Computed values

Crystal; Space group; Case; Functional; Remark; Isotropic ⁴⁵Sc hyperfine coupling a [MHz]; Axial ⁴⁵Sc hyperfine coupling b (A∥ = a + 2b) [MHz]
HfO2; Pca2_1, orthorhombic; N_O-Sc_Hf pair, charge +3, spin 1/2, on the O site with 3 Hf at a mean 2.10 Å, about C1 symmetry, nucleus: Sc with 6 O at 1.96 to 2.27 Å and 1 N at 2.29 Å, part of the defect, 2.29 Å from the atom with the most spin; HSE; "transition-metal guests' couplings missed their lab check; the electron may be partly the host's own"; -19.5; 3.56
4H-CSi; -; B_Si-Sc_Si pair, 4H polytype, charge -1, spin 1/2, on the hexagonal site of Si and the quasi-cubic site of Si, about Cs symmetry, nucleus: Sc with 5 C at 2.09 to 2.81 Å, part of the defect, 2.15 Å from the atom with the most spin; HSE; transition-metal guests' couplings missed their lab check; 103; 31.7
AlN; -; Be_Al-Sc_Al pair, charge +1, spin 1, about C1 symmetry, nucleus: Sc with 4 N at 2.02 to 2.14 Å, part of the defect, 3.77 Å from the atom with the most spin; HSE; transition-metal guests' couplings missed their lab check; 36.9; 13.7